Calculated properties

Compound & Symmetry & Case & Functional & Result \\
\hline
In$_4$HgAs$_4$Se & R3m, #160 & +0.75% [0001]/[1-100] shear strain & HSE06 & theoretical direct band gap 0.274 eV \\
CsRb2Ag3As2 & R-3m & -4.5% biaxial strain in the (0001) plane, other dimensions held & TASK & effective mass of electrons 0.30 m₀ \\
NiFeCaSi$_2$ & I-4m2, #119 & - & r2SCAN & cell volume per atom 15.0 A^3/atom \\
PtRh$_5$ & Cmmm, #65 & - & PBEsol & theoretical band-gap energy 0.00 eV \\